DFT results

[rev-vdW-DF2//r2SCAN+rVV10] otherwise Cl-terminated Ge(001)-(2×1), reaction SiH2(g) → SiH2* (addition to dangling bonds; the Si atom bridges the two sites) at the two atoms of one dimer (bare Ge and bare Ge), 2.56 nm² cell (remark: not checked against measurements; a structure isn't fully relaxed): reaction energy (from the separated reactants to the product) = -2.79 eV
[RPBE + harmonic transition-state theory on rescaled r2SCAN geometries and vibrations] cubic Ni₃Si (trinickel silicide) (Pm-3m), interstitial C diffusion, under 1 bar each of CH4 and H2, as if the solution stayed dilute and no compound formed (remark: not checked against measurements): log10 of the permeability in atoms/(m s) (100 °C) = -30.7, log10 of the permeability in atoms/(m s) (400 °C) = -4.4, log10 of the permeability in atoms/(m s) (800 °C) = 8.1
[r2SCAN+rVV10//rev-vdW-DF2] reaction NH3* → NH2* + H* on Ru(0001) precovered with 1.3 dmbd per nm², 1.59 nm² cell, dmbd: 2,3-dimethylbutadiene (remark: the same calculation in rev-vdW-DF2 missed its lab check on clean surfaces' barriers; the clean surface's cell may differ in width): energy of the transition state less that on the clean surface, both relative to the gas = 0.21 eV
[ωB97X-D3(BJ)] transition state of the gas-phase ligand exchange Ru(Me-amd)2(CO)2 + Al(CH3)3 → Ru(Me-amd)(CH3)(CO)2 + Al(Me-amd)(CH3)2, singlet path, step 1 of 2; Me-amd: N,N'-dimethylacetamidinate: Ru-N distance (bond that the reaction breaks) = 2.11 Å, Ru-N Mayer bond order (bond that the reaction breaks) = 0.53, Al-C distance (bond that the reaction breaks) = 2.01 Å, Al-C Mayer bond order (bond that the reaction breaks) = 0.95, Ru-C distance (bond that the reaction forms) = 3.01 Å, Ru-C Mayer bond order (bond that the reaction forms) = 0.10
[HSE06] monoclinic ordered Hf₀.₅Zr₀.₅O₂ (Pc), Cu-on-Hf substitution, polar orthorhombic phase, Hf and Zr in alternate (001) planes, charge -2, spin 1/2, about C1 symmetry, nucleus: Cu with 5 O at 1.99 to 2.21 Å, part of the defect and with the most spin (remark: not checked against measurements): quadrupole coupling eQVzz/h of ⁶³Cu = 126 MHz, field-gradient asymmetry η = 0.16
[r2SCAN+rVV10] a-Si₂N₂O slab carrying 1.7 NH₂, 3.4 OH and 3.4 NH per nm² of surface, etch step (*NH)2(*O)SiF + H2O(g) → (*NH)(*O)SiF(OH) + *NH2 (H2O breaking the Si-N back bond), at the Si that starts bonded to F at 1.59, O at 1.64, N at 1.69 and N at 1.71 Å, whose 1.71 Å bond breaks, 1.18 nm² cell (remark: one patch of a glass that a learned potential made; one site of one small amorphous model; the surface is metastable, as it has a lower form): Hirshfeld charge of the reacting Si atom (at the transition state) = 0.53 e, Hirshfeld charge of the reacting O atom (at the transition state) = -0.29 e, Hirshfeld charge of the reacting H atom (at the transition state) = 0.09 e
[RPBE//r2SCAN+rVV10] α-cristobalite SiO₂(101) with a single-silanol density of 4.9 × 10^14 cm⁻², etch step (*O)3Si(OH) + COF2(g) → (*O)3SiF + COF(OH)(g) (COF2 replacing OH), 1.63 nm² cell (remark: not checked against measurements): adsorption energy before reaction (negative if bound) = -0.01 eV, reaction energy (from the separated reactants to the separated products) = -0.78 eV, reaction energy (from the separated reactants to the adsorbed products, before desorption) = -0.96 eV, desorption energy of the gaseous product = 0.18 eV
[r2SCAN+rVV10] H₂ adsorbed on Mo(110)-(2×1)-O with 0.5 ML O in threefold hollows, coverage 0.89 per nm², intact (remark: not checked against measurements): adsorption energy (negative if bound) = -0.11 eV
[r2SCAN] O interstitial close to the Si(001)/Si₄O₅N₂ interface, 5.0 Å into the amorphous Si4O5N2 from interface 2, bonded to 1 N + 1 Si at charge 0, bonded to 2 Si at charge -2, Fermi level at the VBM of Si, against O2 molecules (remark: one site in one model; not converged with the cell's size; its depth differs with its charge; not checked against measurements): formation energy (charge -1) = 0.08 eV
[HSE06] m-hafnium oxide, W-vacancy pair (W_Hf–V_O), in its lowest form at each charge (remark: the supercell may bias an open shell's anisotropy; not checked against measurements): change in formation energy at a hydrostatic volume change of -1.5% (charge +1, Fermi level at the valence band top) = -108 meV, change in formation energy at a hydrostatic volume change of +1.5% (charge +1, Fermi level at the valence band top) = 86 meV, change in formation energy at -2% biaxial strain in the (001) plane (charge +1, Fermi level at the valence band top) = -377 meV, change in formation energy at +2% biaxial strain in the (001) plane (charge +1, Fermi level at the valence band top) = 174 meV, change in formation energy at -1% strain under uniaxial stress along [100] (charge +1, Fermi level at the valence band top) = -60 meV, change in formation energy at +1% strain under uniaxial stress along [100] (charge +1, Fermi level at the valence band top) = 55 meV
[r2SCAN+rVV10] clean (110) facet of W, reaction Hf(NEtMe)4 → C12H31HfN4* + H* (by C-H scission; Hf(NEtMe)4 = tetrakis(ethylmethylamido)hafnium) at a full inhibitor layer of butanethiol (bound by BuSH → C4H9* + S* + ½ H2; 2.7 per nm²), 1.48 nm² cell (remark: not checked against measurements; a product has no bond to the surface, and might desorb; the inhibitors move aside, over an unknown barrier): reaction energy (from the separated reactants to the adsorbed products) = -0.26 eV
[r2SCAN-D4/SMD//B3LYP-D4] H₃PO₄-assisted aqueous reaction of H2O with the ring cluster Si(NH₂)₂NH(SiH₂NH) (a model of silicon nitride) that breaks the Si–N bond of Si(NH₂)₂-NH, 3 further explicit waters, etchant at 1 mol/L, associative path (remark: this method missed its lab check): Gibbs energy of the product complex relative to the separated reactants (25 °C) = -163.2 kJ/mol
[rev-vdW-DF2] single substitutional P impurity in the surface plane of Nb(110) (remark: this method missed its lab check on pure metals): substitution energy (P taken from gaseous PH3 minus 3/2 H2, Nb returned to solid Nb) = -2.16 eV, segregation energy (from the like site 4.6 Å deep, negative if this site is favored) = -0.63 eV
[r2SCAN] amorphous In-Ga-Zn-O (In:Ga:Zn = 2:3:1), O atom (bonded to 3 Ga; 2.26 Å from the defect) at an O vacancy holding two H (charge +2; as one H on metal and a hydroxyl; the missing O was bonded to 1 In and 2 Ga; nearest metals Ga at 2.0 Å, In at 2.0 Å, Ga at 2.5 Å, Zn at 3.5 Å and Ga at 3.5 Å) (remark: not checked against measurements; a learned potential made the glass; without the cell's charged background, about 0.2 eV higher per unit of positive charge; with the core hole its sign may differ): initial-state O 1s binding-energy shift (relative to its element's mean in the defect-free film) = -0.22 eV, initial-state O 1s binding-energy shift (relative to the same atom without the defect) = 0.51 eV
[ωB97M-V/C-PCM//B3LYP-D4] the aqueous reaction H2O2 + Si(OH)3(SiH3) → Si(OH)3(OOH) + SiH4, undissociated molecules at 1 mol/L in pure water, no explicit solvent (remark: checked against only a few measurements): Gibbs energy of reaction at 25 °C = -110.8 kJ/mol
[a collision-limit estimate on PBE0-D3(BJ)] gas-phase reaction CrO2Cl2 → CrO2Cl + Cl (remark: not checked against measurements): log10 of an upper bound on the high-pressure rate constant in s⁻¹ (200 °C) = -13.8, log10 of an upper bound on the high-pressure rate constant in s⁻¹ (300 °C) = -8.4, log10 of an upper bound on the high-pressure rate constant in s⁻¹ (400 °C) = -4.6
[PBEsol + Boltzmann transport with a constant mean free path] base-centered orthorhombic (BCO) nitinol, r2SCAN structure, axes a < c < b (remark: the same calculation in r2SCAN missed its lab check): ordinary weak-field Hall coefficient at 295 K (negative if electron-like) (field along a) = -4.31 ×10⁻¹⁰ m³/C, ordinary weak-field Hall coefficient at 295 K (negative if electron-like) (field along b) = 4.88 ×10⁻¹⁰ m³/C, ordinary weak-field Hall coefficient at 295 K (negative if electron-like) (field along c) = -3.71 ×10⁻¹⁰ m³/C, ordinary weak-field Hall coefficient at 295 K (negative if electron-like) (averaged over directions) = -1.05 ×10⁻¹⁰ m³/C
[PBEsol] cubic Y2O3 (Ia-3), Al migration by the interstitial mechanism, path: the lowest for long-range travel, charge +3 (remark: not checked against measurements): migration barrier = 1.78 eV, migration volume (positive if pressure raises the barrier) = -4.3 Å³, slope of the migration barrier with tensile biaxial strain in the (001) plane (minimum over orientations) = -12 meV/%, slope of the migration barrier with tensile biaxial strain in the (001) plane (maximum over orientations) = 75 meV/%, slope of the migration barrier with tensile strain under uniaxial stress along [110] (minimum over orientations) = -47 meV/%, slope of the migration barrier with tensile strain under uniaxial stress along [110] (maximum over orientations) = 85 meV/%
[B2GP-PLYP-D3(BJ)//ωB97X-D3(BJ)] gas-phase electron-impact dissociative ionization VBr₂ + e⁻ → Br⁺ + VBr + 2e⁻ (remark: not checked against measurements): thermochemical threshold energy at 0 K = 15.82 eV
[ωB97X-D3(BJ)] gaseous CH2⁻, doublet, anion of: methylene: harmonic wavenumber (mode 1 of 3 in ascending order) = 1308 cm-1, harmonic wavenumber (mode 2 of 3 in ascending order) = 2770 cm-1, harmonic wavenumber (mode 3 of 3 in ascending order) = 2829 cm-1
[RPBE on r2SCAN+rVV10 geometries] Mn adatom on a free-standing 1T-HfS₂ monolayer containing a single top-layer S vacancy (remark: the same calculation in r2SCAN+rVV10 missed its lab check): binding energy (at its deepest site, against the free atom, positive if bound) = 2.47 eV, energy relative to the free atom (at the transition state for passing through) = -0.03 eV, energy relative to an adatom on the pristine sheet (at its deepest site) = -0.44 eV, energy relative to an adatom on the pristine sheet (at the transition state for passing through) = 1.99 eV
[LAK on r2SCAN geometries] amorphous indium-gallium oxide (1:2 In:Ga), In atom (neighbours O at 2.03, 2.06, 2.08 and 2.14 Å; nearest metal Ga at 3.00 Å; 2.37 Å from the defect) at an O vacancy (charge +1; the missing O was bonded to 1 In and 2 Ga; nearest metals Ga at 1.5 Å, Ga at 1.9 Å, In at 2.4 Å, Ga at 3.5 Å and Ga at 3.5 Å) (remark: a learned potential made the glass; this form is never the stable one in HSE06): net s spin on the atom (in its PAW sphere) = 0.002 electrons, net p spin on the atom (in its PAW sphere) = 0.004 electrons, net d spin on the atom (in its PAW sphere) = 0.005 electrons
[HSE06] alpha-Al2O3 (R-3c), C on O's site, with the pure elements as reservoirs (remark: not checked against measurements): formation energy with Fermi level in mid gap = 9.57 eV, most stable charge with Fermi level in mid gap = -1 e, formation energy with Fermi level at valence band top (charge +4) = -1.52 eV, formation energy with Fermi level at valence band top (charge 0) = 9.88 eV, formation energy with Fermi level at valence band top (charge -1) = 13.62 eV, formation energy with Fermi level at valence band top (charge -2) = 19.18 eV
[rev-vdW-DF2] Al-terminated Al₃Ti(110) slab carrying adsorbed Al(CH₃CH(CH₂)CH₃)Cl₂: shortest bond from adsorbate Al to surface Ti = 2.81 Å, shortest bond from adsorbate Al to surface Al = 2.97 Å, shortest bond from adsorbate Cl to surface Al = 2.33 Å, Al-C bond length within the adsorbate = 1.99 Å, C-C bond length within the adsorbate = 1.53 Å, longest Al-Cl bond length within the adsorbate = 2.44 Å